Crystal; Symmetry; System; Theory; Remark; Result
clean Cu(111) surface; -; "reaction HfCp(NMe2)3 → C11H22HfN3* + H* (by C-H scission; HfCp(NMe2)3 = (cyclopentadienyl)tris(dimethylamido)hafnium) at a full inhibitor layer of trichloro(propyl)silane (bound by Si(nPr)Cl3 → SiC3H7Cl2* + Cl*; 2.0 per nm²), supercell area of 1.48 nm²"; r²SCAN+rVV10; the inhibitors move aside, over an unknown barrier; "transition-state C–H distance (reacting atoms) 1.78 Å; transition-state H–Cu distance (reacting atoms) 1.76 Å; transition-state C–Cu distance (reacting atoms) 3.22 Å"
VSi2; P6222; off-center O on Si's site; PBEsol; not checked against measurements; "ΔEf relative to the most stable O site (V-rich limit set by E_f = 0 for a native defect) 0.00 eV; ΔEf relative to the most stable O site (Si-rich limit set by E_f = 0 for a native defect) 3.15 eV; relative formation energy of O (most stable site = 0) at chemical potentials midway between the two limits 0.50 eV"
amorphous SiO2 with 4.1 OH per nm²; -; "reaction [C4H12NSi]* + Ru(PhEt)(Et-chd) → [C4H12NSi]Ru(PhEt)* + Et-chd (Ru(PhEt)(Et-chd) = (1-ethyl-1,4-cyclohexadiene)(ethylbenzene)ruthenium) at a full inhibitor layer of bis(dimethylamino)dimethylsilane (bound by SiMe2(NMe2)2 + H* → SiC4H12N* + C2H7N; 2.1 per nm²), less one molecule per cell,, 1.45 nm² cell, gas at 10 Pa"; transition-state theory on HSE06-D3(BJ)//r²SCAN+rVV10; "not checked against measurements; a spectator ligand has slipped on or left its metal; from a constrained structure, not a true saddle; one patch of a glass that a learned potential made; the reference layer relaxed to a lower form; the slab has a lower form; the true top may be higher; with estimated vibrations"; log10 of the first-order rate constant for reaction of the adsorbed species, in s⁻¹, at 250 °C -23.1
transition-state structure for N diffusing into the Ir(111) slab; -; weakest-bound N_ads of 6 per cell (10.3 atoms nm⁻²), between its minimum-energy sites on the surface and in the first 2.15 Å below, coadsorbates staying on the surface; rev-vdW-DF2; -; "z(N) − z(top atoms of clean surface) -0.02 Å; N–Ir nearest-neighbour distance 1.83 Å; minimum separation between this N and the remaining N adatoms 3.21 Å; Bader effective charge of N -0.81 e"